Relaxed structures from a DFT study of a free-standing 0.59 nm diameter [110] nanowire of TaN (Fm-3m); 8 atoms per repeat

They can include metastable forms, forms that only their symmetry keeps from distorting, and reference structures, such as a clean host or a free molecule. Many lattices were held, and may come from another functional.

A wire (4 N and 4 Ta atoms), relaxed in PBEsol:
8
Lattice="3.111 0 0 0 16.2 0 0 -8.1 14.0296" pbc="T F F"
N 1.556 4.503 4.743
Ta 1.556 6.065 5.788
Ta 0 3.653 5.939
N 1.556 2.504 6.965
N 0 5.596 7.065
Ta 1.556 4.447 8.091
Ta 0 2.034 8.242
N 0 3.598 9.287

A wire (4 N and 4 Ta atoms), relaxed in r2SCAN:
8
Lattice="3.111 0 0 0 16.2 0 0 -8.1 14.0296" pbc="T F F"
N 1.555 4.51 4.733
Ta 1.556 6.069 5.757
Ta 3.111 3.646 5.944
N 1.555 2.451 6.921
N 0 5.649 7.109
Ta 1.556 4.454 8.086
Ta 0 2.031 8.273
N 0.001 3.59 9.297
